Computed values

r2SCAN run on ordered Hf0.5Zr0.5In3 (I4mm), periodic 1/1 multilayer finished: density = 8.978 g/cm³, mean distance to the nearest neighbour = 3.054 Å, lattice constant a = 4.318 Å, lattice constant c = 19.02 Å, mean distance from Zr to its 12 nearest neighbours = 3.167 Å, mean distance from Hf to its 12 nearest neighbours = 3.152 Å